DFT results

Mo1 Ta4 V1, (110) thin film, ~9 Å thick, outermost V replaced by Nb; DFT (PBEsol); mean nearest-neighbour (NN) spacing: 2.691 Å; thickness between the outermost atoms: 6.758 Å; separation between a replacement atom and the closest atom in the rest of the thin film: 2.729 Å
Pt1 Sc3 Si2 Zn3 (10-10) [P-62m, #189], film thickness 22.5 Å; DFT (r2SCAN); mean nearest-neighbour (NN) spacing: 2.589 Å; slab thickness d between the centres of the outermost atoms: 21.50 Å; minimum interatomic distance: 2.495 Å
As2 U1 (010) [Pnma, #62], film thickness 3.8 Å; DFT (PBEsol); mean nearest-neighbour (NN) spacing: 2.708 Å; slab thickness d between the centres of the outermost atoms: 2.332 Å; minimum interatomic distance: 2.708 Å
Ba1 Ge2 Mn2 (101) [I4/mmm, #139], film thickness 3.8 Å; DFT (PBEsol); mean nearest-neighbour (NN) spacing: 2.552 Å; slab thickness d between the centres of the outermost atoms: 2.832 Å; minimum interatomic distance: 2.358 Å
SnGe4S2Te3 [R3m], (11-20) surface, 8.1 Å film; DFT (r2SCAN); mean nearest-neighbour (NN) spacing: 2.590 Å; slab thickness d between the centres of the outermost atoms: 6.416 Å; minimum interatomic distance: 2.328 Å
Bi1 Nb1 Zr3 (100) [C2/m, #12], film thickness 10.9 Å; DFT (r2SCAN); mean nearest-neighbour (NN) spacing: 2.935 Å; slab thickness d between the centres of the outermost atoms: 10.25 Å; minimum interatomic distance: 2.756 Å
Al5 Ni2 Ta1 (100) [I4/mmm, #139], film thickness 9.8 Å; DFT (r2SCAN); mean nearest-neighbour (NN) spacing: 2.474 Å; slab thickness d between the centres of the outermost atoms: 8.104 Å; minimum interatomic distance: 2.324 Å
Ag2 Ge1 La1 Sn1 (100) [I4mm, #107], film thickness 8.8 Å; DFT (r2SCAN); mean nearest-neighbour (NN) spacing: 2.734 Å; slab thickness d between the centres of the outermost atoms: 7.274 Å; minimum interatomic distance: 2.556 Å
Al1 Co1 Ni1 Ta1 (110) [F-43m, #216], film thickness 6.3 Å; DFT (r2SCAN); mean nearest-neighbour (NN) spacing: 2.470 Å; slab thickness d between the centres of the outermost atoms: 4.210 Å; minimum interatomic distance: 2.409 Å
Au1 Pd2 Pt1 (11-20) [C2/m, #12], film thickness 5.6 Å; DFT (r2SCAN); mean nearest-neighbour (NN) spacing: 2.648 Å; slab thickness d between the centres of the outermost atoms: 4.197 Å; minimum interatomic distance: 2.545 Å
La1 Pt2 Sc1 Zn1 (100) [I-4m2, #119], film thickness 6.1 Å; DFT (r2SCAN); mean nearest-neighbour (NN) spacing: 2.697 Å; slab thickness d between the centres of the outermost atoms: 4.079 Å; minimum interatomic distance: 2.565 Å
C1 N5 Nb4 Ta2 (100) [C2/m, #12], film thickness 11.3 Å; DFT (r2SCAN); mean nearest-neighbour (NN) spacing: 2.144 Å; slab thickness d between the centres of the outermost atoms: 9.720 Å; minimum interatomic distance: 2.035 Å
Hg1 S2 Zr1 (100) [C2/c, #15], film thickness 15.5 Å; DFT (PBEsol); mean nearest-neighbour (NN) spacing: 2.608 Å; slab thickness d between the centres of the outermost atoms: 14.64 Å; minimum interatomic distance: 2.429 Å
C3 Nb2 Ta2 (10-11) [R-3m, #166], film thickness 10.7 Å; DFT (r2SCAN); mean nearest-neighbour (NN) spacing: 2.131 Å; slab thickness d between the centres of the outermost atoms: 10.14 Å; minimum interatomic distance: 2.025 Å
Ru2Co2NiAl5 [R-3m], (11-20) surface, 8.2 Å film; DFT (PBEsol); mean nearest-neighbour (NN) spacing: 2.458 Å; slab thickness d between the centres of the outermost atoms: 6.378 Å; minimum interatomic distance: 2.416 Å
Co1 Ge2 Nd1 (001) [Cmcm, #63], film thickness 4.1 Å; DFT (PBEsol) (remark: doubtful); mean nearest-neighbour (NN) spacing: 2.495 Å
Ga4 Sr1 Y1 (100) [I-4m2, #119], film thickness 8.4 Å; DFT (r2SCAN); mean nearest-neighbour (NN) spacing: 2.711 Å; slab thickness d between the centres of the outermost atoms: 7.009 Å; minimum interatomic distance: 2.491 Å
Al2 Ga3 P4 Sb1 (11-20) [R3m, #160], film thickness 5.9 Å; hybrid DFT (HSE06); mean nearest-neighbour (NN) spacing: 2.372 Å; slab thickness d between the centres of the outermost atoms: 4.973 Å; minimum interatomic distance: 2.315 Å
At2 Pb1 [R-3m, #166], freestanding sheet, 3-layer slab; r2SCAN+rVV10; mean nearest-neighbour (NN) spacing: 3.312 Å; thickness between the outermost atoms: 18.56 Å; average interlayer distance d: 7.309 Å
Br6 Cs2 Tc1 (110) [Fm-3m, #225], film thickness 3.7 Å; DFT (r2SCAN); mean nearest-neighbour (NN) spacing: 2.755 Å; slab thickness d between the centres of the outermost atoms: 3.583 Å; minimum interatomic distance: 2.514 Å
ScAgTe2 [P-421m], (100) surface, 13.4 Å film; hybrid DFT (HSE06); mean nearest-neighbour (NN) spacing: 2.792 Å; slab thickness d between the centres of the outermost atoms: 13.69 Å; minimum interatomic distance: 2.695 Å
S1 Se1 Te1 Zn3 (100) [Imm2, #44], film thickness 6.0 Å; hybrid DFT (HSE06); mean nearest-neighbour (NN) spacing: 2.403 Å; slab thickness d between the centres of the outermost atoms: 4.686 Å; minimum interatomic distance: 2.314 Å
Cd1 Pb2 S3 (100) [Immm, #71], film thickness 8.0 Å; DFT (r2SCAN); mean nearest-neighbour (NN) spacing: 2.584 Å; slab thickness d between the centres of the outermost atoms: 6.824 Å; minimum interatomic distance: 2.444 Å
Co4 Ir4 Rh1 Ti3 [P2/m, #10]; DFT (r2SCAN) (remark: doubtful: two programs disagree under PBEsol); mean nearest-neighbour (NN) spacing: 2.598 Å; lattice parameter a: 5.305 Å; unit-cell edge length c: 8.417 Å; Co–neighbour distance averaged over the 12 closest atoms: 2.654 Å